First-principles data

compound & symmetry & method & result \\
\hline
Cs₂AgCuBr₆ & I4/mmm & PET-MAD-S 1.6+D3(BJ) (machine-learned potential) & formation energy -1.28 eV/atom \\
TiMoInC & P6₃mc & DFT-PBEsol & elastic constant C33 288.2 GPa; elastic constant C44 108.9 GPa; Poisson's ratio (Hill average) 0.234; longitudinal speed of sound in a polycrystal 6.302 km/s; transverse speed of sound in a polycrystal 3.715 km/s; elastic Debye temperature 504.6 K \\